Relaxed structures from a DFT study of interstitial O near the interface of Al2O3 on GaN(0001)

They can include metastable forms and reference structures, such as a clean host or a free molecule. Learned potentials proposed many of the starting structures, and made any amorphous part.

A periodic cell (Al52Ga75H4N75O80, charge +2, net moment 2 μB), relaxed in r2SCAN:
286
Lattice="11.4785 0 0 -0.4415 11.47 0 -0.3313 -0.3754 23.6772" pbc="T T T"
N 7.857 5.507 0.039
N 0.793 10.098 0.032
N 8.735 2.468 0.106
N 2.525 4.021 0.064
N 10.943 4.798 0.11
N 6.54 0.182 0.225
N 0.333 1.7 0.186
N 4.752 6.282 0.159
N 1.682 7.083 0.238
N 6.962 8.568 0.151
N 3.906 9.376 0.181
N 10.041 7.845 0.295
N 9.152 10.904 0.28
Ga 5.163 1.494 0.646
Ga 2.158 2.208 0.671
Ga 10.467 3.024 0.744
Ga 7.353 3.749 0.661
Ga 4.323 4.482 0.709
Ga 2.543 10.633 0.722
Ga 8.297 0.744 0.841
Ga 1.215 5.265 0.755
Ga 9.57 6.016 0.789
Ga 6.558 6.764 0.758
Ga 3.482 7.587 0.797
Ga 0.337 8.372 0.82
Ga 5.668 9.841 0.813
Ga 10.963 11.344 0.776
Ga 8.681 9.099 0.876
N 5.193 1.454 2.649
N 2.111 2.222 2.671
N 10.492 2.989 2.707
N 7.397 3.74 2.675
N 4.333 4.513 2.678
N 1.211 5.299 2.712
N 6.538 6.804 2.725
N 3.437 7.578 2.745
N 2.536 10.627 2.697
N 10.948 11.381 2.726
N 8.286 0.705 2.778
N 9.609 6.027 2.752
N 0.348 8.351 2.765
N 8.722 9.104 2.805
N 5.647 9.87 2.758
Ga 2.565 4.035 3.242
Ga 3.448 0.933 3.284
Ga 0.328 1.703 3.299
Ga 5.643 3.224 3.308
Ga 7.837 5.51 3.346
Ga 4.772 6.296 3.326
Ga 6.508 0.197 3.357
Ga 8.721 2.495 3.361
Ga 10.933 4.76 3.352
Ga 1.672 7.076 3.355
Ga 10.053 7.816 3.373
Ga 6.955 8.584 3.389
Ga 3.871 9.371 3.354
Ga 0.792 10.13 3.387
Ga 9.174 10.894 3.385
N 2.57 4.08 5.208
N 6.508 0.194 5.32
N 3.425 0.939 5.274
N 0.333 1.696 5.283
N 8.743 2.476 5.335
N 5.639 3.227 5.289
N 10.945 4.747 5.349
N 7.849 5.519 5.312
N 4.772 6.318 5.29
N 1.661 7.074 5.334
N 10.058 7.809 5.337
N 6.963 8.602 5.339
N 3.862 9.373 5.318
N 0.777 10.121 5.346
N 9.179 10.889 5.343
Ga 2.116 2.274 5.625
Ga 1.224 5.293 5.836
Ga 5.176 1.454 5.941
Ga 7.403 3.742 5.943
Ga 4.343 4.533 5.874
Ga 6.541 6.811 5.931
Ga 3.442 7.581 5.924
Ga 5.632 9.878 5.949
Ga 11.379 -0.08 5.982
Ga 8.281 0.683 5.953
Ga 10.51 2.955 5.972
Ga 9.604 6.03 5.953
Ga 0.328 8.34 5.972
Ga 8.738 9.095 5.96
Ga 2.536 10.634 5.964
N 2.128 2.714 7.548
N 4.37 4.571 7.835
N 8.28 0.662 7.919
N 5.143 1.44 7.906
N 7.394 3.734 7.905
O 1.201 5.345 7.945
N 9.615 6 7.914
N 6.563 6.822 7.883
N 3.422 7.539 7.886
N 0.32 8.308 7.934
N 8.745 9.054 7.915
N 5.625 9.877 7.907
N 2.527 10.549 7.925
N 10.89 11.304 7.948
N 10.521 2.93 7.957
N 1.944 1.726 8.319
Ga 5.622 3.223 8.52
Ga 4.819 6.338 8.495
Ga 6.97 8.612 8.527
Ga 3.881 9.313 8.545
Ga 6.514 0.193 8.571
Ga 8.691 2.445 8.553
Ga 2.683 4.243 8.579
Ga 10.812 4.709 8.63
Ga 7.831 5.524 8.566
Ga 1.681 7.176 8.608
Ga 10.045 7.775 8.598
Ga 0.761 10.073 8.635
Ga 9.128 10.817 8.59
Ga 3.572 0.7 8.726
Ga 0.056 1.514 8.802
N 5.607 3.237 10.443
N 4.775 6.312 10.411
N 6.467 0.25 10.521
N 8.726 2.446 10.488
N 2.577 3.98 10.459
N 7.804 5.526 10.526
N 1.688 7.019 10.548
N 10.052 7.739 10.544
N 6.967 8.661 10.456
N 3.841 9.355 10.48
N 9.191 10.865 10.536
N 3.414 0.873 10.622
N 10.868 4.729 10.563
N 0.778 10.005 10.594
N 0.271 1.596 10.716
Ga 1.203 5.217 11.032
Ga 7.377 3.715 11.063
Ga 4.382 4.555 11.094
Ga 6.503 6.866 11.098
Ga 3.492 7.575 11.11
Ga 8.746 9.091 11.122
Ga 5.615 9.918 11.092
Ga 8.265 0.657 11.201
Ga 5.145 1.516 11.242
Ga 2.093 2.179 11.171
Ga 10.434 2.927 11.222
Ga 9.513 6.024 11.309
Ga 0.312 8.222 11.281
Ga 2.516 10.55 11.27
Ga -0.552 11.218 11.372
H 8.304 0.603 12.731
O 1.113 5.036 12.843
O 7.306 3.353 12.875
O 4.789 4.797 12.909
O 6.579 7.391 12.85
O 3.88 7.512 12.899
O 9.068 8.948 12.936
O 5.294 10.017 12.892
O 4.711 1.996 12.991
O 1.849 2.47 12.986
O 10.392 3.026 13.119
O -0.263 10.678 13.135
O 2.528 10.773 13.119
O 9.036 6.122 13.15
O 0.221 7.829 13.155
Al 8.133 7.665 13.7
Al 5.615 3.335 13.779
Al 0.54 3.589 13.812
Al 5.292 8.408 13.835
Al 8.708 2.915 13.932
Al 4.047 6.072 13.931
Al 0.856 6.383 13.964
Al 4.124 10.915 14.002
Al 10.555 9.177 14.122
Al 2.931 2.366 14.427
Al 1.129 11.081 14.356
O 8.676 1.327 14.755
O 2.451 6.188 14.759
O -0.252 5.229 14.853
Al 9.365 5.743 14.944
O 6.961 8.638 14.862
O 5.572 0.489 15.007
O 4.149 3.618 14.991
O 4.26 9.434 15.004
O 5.086 6.87 15.077
O 9.643 7.636 15.108
O 0.46 0.745 15.228
O 3.116 0.701 15.162
O 6.692 2.986 15.221
O 8.98 4.04 15.204
O 0.696 9.546 15.24
O 9.441 10.261 15.238
O 1.439 3.097 15.307
Al 10.175 0.517 15.397
Al 7.054 1.177 15.604
O 7.539 5.969 15.659
Al 7.955 9.659 15.955
Al 6.502 7.337 16.149
Al 7.458 4.247 16.299
Al 4.534 0.86 16.508
Al 2.471 6.53 16.495
Al 0.679 2.028 16.634
O 7.259 11.11 16.579
Al 4.324 3.974 16.726
Al -0.106 5.167 16.663
Al 4.097 9.193 16.698
O 10.353 1.565 16.805
O 0.752 6.685 16.796
O 2.649 8.228 16.864
Al 0.954 8.949 16.889
O 9.756 5.85 16.964
Al 9.591 7.628 17.057
O 7.951 8.29 17.093
O 6.168 1.473 17.211
O 3.814 2.371 17.267
O 5.907 4.542 17.356
O 3.191 5.216 17.412
O 5.342 8.073 17.37
O 10.728 8.922 17.446
O 0.152 3.658 17.494
O 4.003 10.787 17.481
O 8.502 3.852 17.779
Al 9.515 2.467 18.03
Al 7.136 0.381 18.095
O 1.536 1.42 18.129
O 1.536 9.825 18.454
Al 9.057 5.378 18.714
O 8.498 1.191 18.758
Al 3.282 2.316 18.956
O 9.675 7.217 19.013
Al 5.073 7.691 19.081
Al 10.281 9.352 19.119
Al 1.548 -0.03 19.179
Al 5.882 4.646 19.19
O 5.914 10.809 19.272
O -0.622 11.06 19.292
Al 0.325 3.495 19.368
O 2.153 3.684 19.394
Al 2.918 5.338 19.38
O 4.637 6.021 19.415
O 1.647 6.653 19.429
O 3.749 8.83 19.441
O 8.691 10.146 19.379
Al 4.105 10.668 19.384
O 10.563 2.236 19.464
O 10.706 4.975 19.453
O 3.394 0.604 19.605
Al 1.939 8.457 19.649
Al 9.876 0.533 19.686
O 4.808 3.272 19.657
O 7.521 5.221 19.705
Al -0.215 6.686 19.835
O 6.506 8.105 19.944
Al 7.122 9.697 19.872
O 0.099 8.518 20.087
O 1.581 -0.284 21.13
O 6.727 2.08 21.334
O 0.524 3.627 21.308
O 3.03 5.169 21.305
O 3.982 10.636 21.337
O 9.337 0.655 21.416
Al 5.237 2.941 21.53
O 5.796 4.775 21.529
O 2.035 8.645 21.472
O 3.408 2.294 21.555
O 8.949 3.866 21.573
Al 7.591 5.142 21.639
O 10.776 6.33 21.567
O 7.239 9.774 21.643
Al 3.16 0.467 21.664
O 8.016 6.928 21.733
O 4.832 7.654 21.739
Al 2.231 3.654 21.831
O 10.024 9.277 21.752
Al 0.473 9.596 21.759
Al 8.339 2.144 21.891
Al 10.596 4.526 21.897
Al 6.631 8.082 21.886
Al 4.476 5.91 21.971
Al 3.663 9.011 21.998
Al 9.621 7.541 22.143
Al 8.763 10.496 22.134
H -0.022 1.305 22.841
H 6.25 -0.227 22.88
H 1.352 6.749 22.895
N 3.089 0.521 23.649
N 5.266 2.872 23.638

A periodic cell (Al52Ga75H4N75O80), relaxed in r2SCAN:
286
Lattice="11.4785 0 0 -0.4415 11.47 0 -0.3313 -0.3754 23.6772" pbc="T T T"
N 7.861 5.498 0.032
N 0.793 10.083 0.015
N 8.734 2.456 0.091
N 2.527 4.01 0.063
N 10.943 4.792 0.091
N 4.755 6.274 0.143
N 6.965 8.556 0.146
N 6.546 0.169 0.216
N 0.332 1.687 0.167
N 1.689 7.076 0.222
N 3.913 9.364 0.177
N 10.046 7.835 0.287
N 9.15 10.887 0.271
Ga 5.171 1.484 0.642
Ga 2.158 2.194 0.669
Ga 10.467 3.018 0.735
Ga 7.357 3.739 0.665
Ga 4.329 4.475 0.707
Ga 1.212 5.261 0.749
Ga 2.544 10.617 0.716
Ga 8.303 0.734 0.843
Ga 9.576 6.006 0.796
Ga 6.557 6.753 0.765
Ga 3.486 7.572 0.805
Ga 0.344 8.358 0.825
Ga 5.673 9.829 0.822
Ga 10.964 11.328 0.766
Ga 8.685 9.084 0.882
N 5.206 1.445 2.63
N 2.114 2.202 2.647
N 10.49 2.985 2.684
N 7.398 3.729 2.667
N 4.342 4.501 2.655
N 1.208 5.292 2.682
N 9.614 6.014 2.747
N 6.537 6.79 2.725
N 3.44 7.557 2.744
N 2.539 10.602 2.676
N 10.949 11.355 2.703
N 8.294 0.693 2.771
N 0.354 8.333 2.76
N 8.724 9.088 2.804
N 5.651 9.857 2.758
Ga 2.564 4.036 3.229
Ga 3.462 0.908 3.26
Ga 0.315 1.685 3.274
Ga 5.641 3.217 3.32
Ga 6.515 0.186 3.364
Ga 8.728 2.488 3.368
Ga 10.95 4.75 3.375
Ga 7.843 5.498 3.358
Ga 4.771 6.274 3.351
Ga 1.672 7.046 3.387
Ga 10.061 7.8 3.387
Ga 6.958 8.568 3.404
Ga 3.872 9.35 3.365
Ga 0.796 10.112 3.391
Ga 9.18 10.88 3.393
N 2.567 4.067 5.142
N 3.453 0.898 5.223
N 0.312 1.666 5.225
N 6.516 0.183 5.316
N 8.749 2.469 5.328
N 5.637 3.22 5.287
N 10.959 4.735 5.336
N 7.854 5.509 5.311
N 4.767 6.288 5.306
N 1.663 7.04 5.337
N 10.065 7.798 5.339
N 6.966 8.585 5.346
N 3.867 9.352 5.317
N 0.784 10.105 5.338
N 9.184 10.875 5.342
Ga 2.117 2.222 5.514
Ga 5.176 1.447 5.947
Ga 4.298 4.494 5.915
Ga 6.535 6.79 5.949
Ga 3.434 7.56 5.949
Ga 11.392 -0.086 5.987
Ga 8.29 0.679 5.962
Ga 10.533 2.949 5.983
Ga 7.405 3.731 5.953
Ga 1.248 5.24 5.987
Ga 9.622 6.01 5.967
Ga 0.347 8.317 5.988
Ga 8.747 9.083 5.972
Ga 5.634 9.868 5.959
Ga 2.544 10.624 5.97
O 2.119 2.808 7.226
N -0.099 -0.112 7.947
N 8.287 0.665 7.918
N 5.152 1.444 7.9
N 7.405 3.73 7.905
N 4.324 4.525 7.875
N 9.613 6.005 7.92
N 6.549 6.811 7.894
N 3.428 7.566 7.901
N 0.34 8.324 7.943
N 8.759 9.073 7.922
N 5.63 9.88 7.909
N 2.535 10.608 7.923
N 10.527 2.932 7.952
N 1.217 5.298 7.979
N 2.054 2.092 8.498
Ga 8.731 2.451 8.547
Ga 5.621 3.23 8.517
Ga 4.782 6.305 8.494
Ga 6.975 8.611 8.517
Ga 3.866 9.345 8.545
Ga 6.508 0.202 8.562
Ga 2.598 4.084 8.634
Ga 10.919 4.737 8.59
Ga 7.845 5.52 8.56
Ga 1.67 7.08 8.588
Ga 10.065 7.777 8.588
Ga 0.783 10.089 8.624
Ga 9.175 10.856 8.579
Ga 3.473 0.847 8.688
Ga 0.238 1.607 8.76
N 5.625 3.251 10.448
N 4.788 6.327 10.418
N 6.985 8.667 10.45
N 6.484 0.253 10.514
N 8.736 2.453 10.488
N 7.814 5.53 10.525
N 10.067 7.748 10.545
N 3.85 9.37 10.489
N 9.21 10.876 10.528
N 3.418 0.892 10.633
N 2.619 4.026 10.594
N 10.879 4.738 10.571
N 1.693 7.045 10.575
N 0.793 10.026 10.595
N 0.301 1.613 10.734
Ga 1.217 5.239 11.043
Ga 7.389 3.717 11.059
Ga 4.396 4.573 11.111
Ga 6.515 6.872 11.075
Ga 3.491 7.583 11.099
Ga 8.768 9.103 11.097
Ga 5.628 9.923 11.067
Ga 8.28 0.665 11.182
Ga 5.152 1.524 11.219
Ga 2.119 2.223 11.202
Ga 10.457 2.935 11.191
Ga 9.534 6.016 11.282
Ga 0.331 8.243 11.266
Ga 2.532 10.588 11.255
Ga -0.53 11.257 11.346
H 8.32 0.61 12.716
O 6.585 7.39 12.839
O 7.321 3.375 12.887
O 4.808 4.806 12.941
O 1.083 5.043 12.867
O 3.878 7.505 12.903
O 9.072 8.965 12.929
O 5.331 9.994 12.885
O 4.781 1.974 12.984
O 1.838 2.468 13.054
O 10.387 3.021 13.119
O 9.032 6.134 13.144
O -0.253 10.696 13.125
O 2.552 10.807 13.135
O 0.219 7.861 13.178
Al 8.14 7.676 13.669
Al 5.614 3.337 13.767
Al 0.516 3.591 13.808
Al 5.298 8.377 13.814
Al 8.722 2.912 13.91
Al 4.024 6.069 13.941
Al 0.828 6.391 13.964
Al 4.168 10.878 13.958
Al 10.565 9.199 14.088
Al 1.131 11.138 14.331
Al 2.862 2.412 14.52
O 8.648 1.334 14.762
O 2.421 6.209 14.781
O -0.297 5.249 14.854
Al 9.337 5.741 14.924
O 6.967 8.623 14.861
O 5.531 0.469 15.018
O 4.117 3.631 15.008
O 4.258 9.411 14.989
O 5.084 6.861 15.076
O 9.649 7.63 15.114
O 0.416 0.789 15.183
O 3.041 0.76 15.235
O 6.652 2.986 15.243
O 8.974 4.024 15.209
O 9.438 10.249 15.231
O 0.712 9.626 15.254
Al 10.143 0.506 15.377
O 1.367 3.153 15.372
Al 7.018 1.177 15.598
O 7.529 5.948 15.662
Al 7.954 9.646 15.952
Al 6.501 7.323 16.136
Al 7.459 4.23 16.308
Al 4.492 0.848 16.505
Al 2.414 6.499 16.527
Al 0.628 1.983 16.637
Al -0.167 5.077 16.65
O 7.246 11.099 16.567
Al 4.341 3.975 16.738
Al 4.07 9.16 16.677
O 10.325 1.45 16.847
O 0.74 6.508 16.925
O 2.586 8.221 16.866
Al 0.975 9.104 16.907
O 9.722 5.837 16.983
Al 9.617 7.621 17.031
O 7.967 8.28 17.094
O 6.139 1.448 17.213
O 3.81 2.379 17.285
O 5.919 4.537 17.38
O 3.226 5.224 17.43
O 5.329 8.059 17.36
O 10.765 8.91 17.449
O -0.015 3.563 17.517
O 3.973 10.76 17.464
O 8.498 3.828 17.79
Al 9.557 2.467 18.032
Al 7.139 0.378 18.085
O 1.504 1.403 18.126
O 1.558 9.866 18.482
Al 9.055 5.371 18.709
O 8.489 1.197 18.76
Al 3.293 2.326 18.971
O 9.697 7.239 19.021
Al 5.073 7.683 19.073
Al 10.26 9.303 19.131
Al 1.525 -0.015 19.21
Al 5.889 4.647 19.209
O 5.901 10.801 19.253
O -0.635 11.023 19.314
Al 0.307 3.47 19.387
O 2.13 3.683 19.354
Al 2.924 5.326 19.376
O 4.644 6.019 19.436
O 3.749 8.82 19.425
O 8.673 10.132 19.352
Al 4.088 10.661 19.359
O 10.559 2.2 19.507
O 10.7 4.965 19.466
O 1.674 6.649 19.465
O 3.392 0.61 19.6
Al 9.857 0.504 19.675
O 4.801 3.279 19.667
O 7.53 5.226 19.708
Al 1.948 8.453 19.651
Al -0.193 6.676 19.82
O 6.508 8.094 19.933
Al 7.107 9.692 19.861
O 0.12 8.513 20.084
O 1.578 -0.276 21.135
O 6.726 2.077 21.316
O 0.531 3.621 21.306
O 3.04 5.141 21.298
O 3.98 10.629 21.321
O 9.318 0.631 21.407
O 3.399 2.288 21.542
Al 5.239 2.937 21.541
O 5.806 4.771 21.519
O 2.046 8.656 21.468
O 8.95 3.857 21.564
Al 7.599 5.136 21.649
O 10.787 6.329 21.558
O 7.23 9.765 21.631
Al 3.164 0.461 21.665
O 8.021 6.923 21.727
O 4.835 7.651 21.73
O 10.015 9.265 21.725
Al 0.475 9.591 21.75
Al 8.337 2.132 21.881
Al 2.231 3.645 21.851
Al 10.597 4.525 21.887
Al 6.633 8.073 21.886
Al 4.48 5.904 21.96
Al 3.671 9.009 22.002
Al 9.627 7.53 22.139
Al 8.755 10.48 22.132
H -0.022 1.29 22.823
H 6.259 -0.246 22.873
H 1.361 6.751 22.88
N 3.096 0.509 23.637
N 5.269 2.863 23.619

A periodic cell (Al52Ga75H4N75O80), relaxed in r2SCAN:
286
Lattice="11.4785 0 0 -0.4415 11.47 0 -0.3313 -0.3754 23.6772" pbc="T T T"
N 7.864 5.499 0.035
N 0.796 10.09 0.037
N 8.744 2.461 0.109
N 2.527 4.009 0.063
N 10.954 4.784 0.121
N 6.967 8.558 0.149
N 6.544 0.173 0.223
N 0.339 1.691 0.19
N 4.753 6.27 0.168
N 1.685 7.066 0.245
N 3.908 9.366 0.183
N 10.047 7.835 0.292
N 9.161 10.895 0.279
Ga 5.165 1.486 0.658
Ga 2.162 2.2 0.693
Ga 7.356 3.741 0.67
Ga 4.315 4.47 0.734
Ga 2.548 10.627 0.738
Ga 8.303 0.734 0.845
Ga 10.478 3.01 0.771
Ga 1.226 5.246 0.788
Ga 9.578 6.005 0.801
Ga 6.561 6.753 0.768
Ga 3.482 7.576 0.813
Ga 0.344 8.36 0.832
Ga 5.671 9.83 0.82
Ga 10.971 11.341 0.797
Ga 8.688 9.089 0.882
N 5.196 1.445 2.647
N 2.116 2.208 2.669
N 10.504 2.972 2.724
N 7.401 3.733 2.669
N 4.316 4.497 2.695
N 1.225 5.271 2.73
N 6.538 6.791 2.726
N 3.437 7.566 2.749
N 2.541 10.622 2.701
N 10.957 11.381 2.743
N 8.293 0.693 2.771
N 9.616 6.016 2.752
N 0.355 8.336 2.767
N 8.727 9.094 2.805
N 5.65 9.856 2.755
Ga 3.446 0.935 3.319
Ga 5.643 3.219 3.319
Ga 2.557 3.994 3.333
Ga 4.768 6.28 3.345
Ga 6.513 0.185 3.357
Ga 0.358 1.702 3.36
Ga 8.724 2.485 3.368
Ga 10.944 4.75 3.387
Ga 7.844 5.501 3.359
Ga 1.674 7.048 3.389
Ga 10.061 7.803 3.389
Ga 6.958 8.572 3.4
Ga 3.872 9.359 3.367
Ga 0.798 10.116 3.401
Ga 9.181 10.886 3.397
N 6.527 0.173 5.304
N 3.449 0.93 5.273
N 0.354 1.697 5.338
N 8.729 2.463 5.323
N 5.644 3.228 5.279
N 2.555 4.01 5.281
N 10.942 4.738 5.344
N 7.853 5.517 5.312
N 4.767 6.304 5.296
N 1.662 7.045 5.337
N 10.065 7.801 5.341
N 6.966 8.59 5.341
N 3.866 9.358 5.319
N 0.781 10.11 5.348
N 9.185 10.878 5.345
Ga 5.21 1.447 5.933
Ga 2.134 2.217 5.889
Ga 7.4 3.741 5.949
Ga 4.329 4.517 5.912
Ga 6.536 6.799 5.947
Ga 3.432 7.568 5.946
Ga 11.386 -0.087 5.996
Ga 8.287 0.673 5.965
Ga 10.49 2.956 5.987
Ga 1.227 5.258 5.976
Ga 9.615 6.017 5.974
Ga 0.344 8.322 5.99
Ga 8.743 9.083 5.968
Ga 5.634 9.869 5.958
Ga 2.545 10.634 5.964
N 2.545 2.303 7.781
N 4.391 4.587 7.849
N 8.297 0.647 7.925
N 5.273 1.444 7.876
N 10.394 2.943 7.938
N 7.378 3.761 7.899
N 1.216 5.251 7.947
N 9.619 5.998 7.926
N 6.561 6.827 7.891
N 3.42 7.572 7.896
N 0.341 8.314 7.945
N 8.746 9.047 7.917
N 5.623 9.876 7.909
N 2.523 10.626 7.915
N 10.905 11.312 7.948
Ga 5.618 3.245 8.511
Ga 2.668 4.114 8.548
Ga 4.8 6.343 8.495
Ga 6.964 8.61 8.526
Ga 3.852 9.354 8.539
Ga 6.533 0.183 8.578
Ga 3.562 0.874 8.566
Ga 8.634 2.46 8.551
Ga 10.908 4.704 8.593
Ga 7.845 5.532 8.566
Ga 1.667 7.056 8.575
Ga 10.064 7.766 8.592
Ga 0.78 10.085 8.633
Ga 9.138 10.802 8.59
Ga -0.109 1.525 8.807
O 1.505 2.319 8.81
N 5.596 3.253 10.448
N 4.774 6.339 10.417
N 6.444 0.261 10.532
N 3.379 0.915 10.506
N 8.681 2.449 10.492
N 2.625 4.025 10.503
N 7.796 5.533 10.533
N 10.048 7.743 10.545
N 6.955 8.668 10.458
N 3.825 9.377 10.476
N 9.161 10.852 10.535
N 10.861 4.723 10.57
N 1.679 7.029 10.559
N 0.76 10.021 10.592
N 0.151 1.567 10.759
Ga 2.018 2.206 11.008
Ga 1.215 5.211 11.01
Ga 7.354 3.723 11.062
Ga 4.369 4.581 11.093
Ga 6.494 6.874 11.089
Ga 3.471 7.593 11.093
Ga 8.737 9.082 11.113
Ga 5.596 9.928 11.081
Ga 8.244 0.659 11.199
Ga 5.08 1.537 11.195
Ga 10.39 2.941 11.222
Ga 2.504 10.611 11.201
Ga 9.523 6.014 11.288
Ga 0.319 8.228 11.261
Ga -0.583 11.22 11.376
H 8.312 0.601 12.731
O 1.099 5.005 12.841
O 1.841 2.412 12.91
O 7.3 3.349 12.884
O 4.813 4.817 12.921
O 6.565 7.395 12.852
O 3.874 7.528 12.895
O 9.054 8.95 12.938
O 5.292 10.025 12.891
O 4.657 2.015 12.995
O 10.384 3.023 13.138
O -0.275 10.655 13.14
O 2.525 10.794 13.076
O 9.024 6.129 13.151
O 0.206 7.821 13.154
Al 0.585 3.508 13.74
Al 8.121 7.665 13.685
Al 5.617 3.347 13.77
Al 5.28 8.42 13.819
Al 8.713 2.92 13.932
Al 4.044 6.088 13.918
Al 0.845 6.361 13.934
Al 4.109 10.924 13.985
Al 10.552 9.162 14.106
Al 2.996 2.328 14.296
Al 1.127 11.063 14.324
O 2.44 6.191 14.749
O 8.68 1.333 14.767
O -0.269 5.285 14.874
Al 9.369 5.751 14.928
O 6.953 8.64 14.863
O 5.582 0.49 14.99
O 4.154 3.6 14.981
O 4.248 9.445 14.995
O 3.141 0.685 15.132
O 5.067 6.88 15.087
O 9.625 7.644 15.118
O 0.475 0.729 15.218
O 6.688 2.986 15.226
O 1.472 3.071 15.249
O 8.969 4.053 15.206
O 0.706 9.534 15.239
O 9.444 10.263 15.24
Al 10.19 0.518 15.383
Al 7.055 1.18 15.597
O 7.529 5.974 15.679
Al 7.958 9.659 15.944
Al 6.492 7.344 16.142
Al 7.455 4.25 16.296
Al 4.532 0.86 16.487
Al 2.475 6.528 16.481
Al 0.712 2.036 16.594
O 7.252 11.102 16.572
Al 4.315 3.962 16.708
Al -0.106 5.192 16.663
Al 4.097 9.196 16.686
O 10.377 1.579 16.785
O 0.762 6.707 16.835
O 2.662 8.222 16.864
Al 0.951 8.915 16.881
O 9.751 5.86 16.985
Al 9.578 7.636 17.049
O 7.944 8.303 17.101
O 6.168 1.466 17.206
O 3.818 2.363 17.271
O 5.9 4.527 17.357
O 3.191 5.212 17.403
O 5.344 8.084 17.372
O 10.724 8.918 17.449
O 0.189 3.672 17.469
O 4.006 10.788 17.477
O 8.506 3.846 17.777
Al 9.52 2.459 18.009
Al 7.136 0.372 18.083
O 1.537 1.414 18.115
O 1.537 9.812 18.451
O 8.507 1.179 18.737
Al 9.061 5.377 18.711
Al 3.293 2.31 18.957
O 9.673 7.227 19.034
Al 5.073 7.688 19.077
Al 10.279 9.335 19.125
Al 1.549 -0.038 19.165
Al 5.884 4.637 19.185
Al 0.334 3.495 19.345
O 5.917 10.808 19.272
O -0.62 11.05 19.291
O 10.568 2.236 19.445
O 2.162 3.678 19.387
O 10.718 4.977 19.43
Al 2.924 5.332 19.376
O 4.641 6.016 19.404
O 1.658 6.646 19.444
O 3.751 8.827 19.444
O 8.693 10.143 19.382
Al 4.105 10.664 19.378
O 3.394 0.595 19.601
Al 9.881 0.529 19.678
O 4.817 3.263 19.665
O 7.524 5.213 19.704
Al 1.942 8.452 19.651
Al -0.21 6.681 19.835
O 6.504 8.102 19.945
Al 7.124 9.692 19.872
O 0.107 8.51 20.09
O 1.583 -0.292 21.127
O 6.738 2.085 21.336
O 0.53 3.625 21.297
O 3.04 5.156 21.303
O 3.984 10.629 21.335
O 9.341 0.651 21.408
Al 5.242 2.938 21.543
O 5.8 4.774 21.531
O 2.04 8.642 21.474
O 3.409 2.284 21.55
O 8.961 3.862 21.572
Al 7.597 5.135 21.646
O 10.778 6.315 21.565
O 7.245 9.768 21.642
Al 3.159 0.458 21.673
O 8.02 6.923 21.728
O 4.833 7.644 21.74
O 10.027 9.268 21.747
Al 2.234 3.646 21.84
Al 0.479 9.591 21.768
Al 8.349 2.142 21.901
Al 10.608 4.514 21.917
Al 6.634 8.075 21.891
Al 4.478 5.9 21.987
Al 3.666 9.005 22.005
Al 9.626 7.531 22.143
Al 8.771 10.49 22.136
H -0.017 1.295 22.846
H 6.25 -0.235 22.879
H 1.353 6.722 22.902
N 3.092 0.513 23.648
N 5.266 2.867 23.639
